Computed values

Task: estimate the DFT (r2SCAN) result for He_i in Al3Ru2 (I4/mmm, No. 139) (other low-energy He position, 1 Al + 1 Ru coordination, distance to nearest ideal Al site 1.14 Å).
Answer: nearest He–Al separation 1.63 Å and nearest He–Ru separation 2.00 Å